Calculated properties

TiPo (P63/mmc), (11-20) surface, 3.7 Å film
functional: DFT-LDA
density of states within about 0.4 eV of the Fermi energy: 2.073 states/eV per atom

Ag1 La1 O1 Se1 (P4/nmm, no. 129), $\mathrm{Ca_{Ag}}$ center, 1 in 8
functional: BEEF-vdW
substitutional energy: -1.34 eV

Ti2NbCo4Ag (P2/m)
functional: PET-OMat-S (machine-learned potential)
G$_{Hill}$: 49.82 GPa
E$_{Hill}$: 135.9 GPa
highest Gamma-point phonon wavenumber of the calculated cell: 286.2 cm-1
ΔE$_{mix}$ vs. R$\bar{3}$m Ti$_3$Co$_4$Ag and R$\bar{3}$m Nb$_3$Co$_4$Ag: -4.435 meV per atom
Voigt-Reuss-Hill Poisson ratio ν$_{VRH}$: 0.364
isotropic aggregate V$_P$: 5.349 km/s

C5 Si4 W1 (P3m1, no. 156), $\mathrm{B_{Si}}$ center (site 2 of 4), 1 in 16
functional: GFN1-xTB (tight binding)
density of states within about 0.4 eV of the Fermi energy: 0.171 states/eV per atom

Ga4 P3 Sb1 (I$\bar{4}$2m, no. 121), (1 0 0) surface, 5.6 Å film
functional: rev-vdW-DF2
remark: doubtful: the cells may differ in a second way, such as a distortion that only some of them made, so their differences needn't come from the stated change
E$_{vac}$ − E$_F$: 5.08 eV

Ce1 Pb1 Rh1 (P$\bar{6}$2m, no. 189), (10$\bar{1}$0) surface, 13.1 Å film
functional: GGA-PBEsol
E$_{vac}$ − E$_F$: 3.12 eV

Pt3 Se4 Te2, $\mathrm{Bi_{Pt}}$ center (next to 3 Se and 3 Te) in a sheet, 1 in 9
functional: TM
calculated largest gap near E$_F$: 0.613 eV
calculated energy gap between occupied and unoccupied states: 0.141 eV

ε-FeSi, vanadium replacing Fe, 1 in 16
functional: GGA-PBEsol
substitutional energy: 0.55 eV

In1 Pt2 Sn3 Sr2 (Cm, no. 8), (0 1 0) surface, 11.1 Å film
functional: PET-MAD-S 1.6 (machine-learned potential)
surface energy: 0.94 J/m2

As1 Bi1 Ca4 O1 (I4mm, no. 107), $\mathrm{F_{O}}$ center, 1 in 5
functional: SevenNet-0 (machine-learned potential)
substitutional energy: -0.06 eV

Co2 Cu1 Zr3 (P4/mmm, no. 123), (1 1 0) surface, 4.5 Å film
functional: r²SCAN
average nearest-neighbor distance: 2.481 Å
vertical distance between the film's topmost and bottommost nuclei: 2.357 Å
shortest interatomic distance d$_{min}$: 2.431 Å

Al2 Pd1 (Fm$\bar{3}$m, no. 225), $\mathrm{Zr_{Al}}$ center, 1 in 16
functional: r²SCAN
substitutional energy: 0.73 eV

rock-salt ZrN (Fm-3m)
functional: AM05
density of states within about 0.4 eV of the Fermi energy: 0.314 states/eV per atom

LiCuAl2Se4 (I-42m)
functional: GGA-PBEsol
a: 5.499 Å
cell length c: 11.53 Å
density ρ: 4.196 g/cm³
average nearest-neighbor distance: 2.408 Å
avg. distance from Al to its 4 NNs: 2.413 Å

Al1 Ga3 Pt2 Sc2 (Cm, no. 8), (0 1 0) surface, 4.2 Å film
functional: GGA-PBEsol
surface energy: 1.66 J/m2

A-site-ordered spinel CuInCr$_4$S$_8$, $\mathrm{As_{S}}$ center (next to 3 Cr and 1 In), 1 in 16
functional: r²SCAN
substitutional energy: 2.17 eV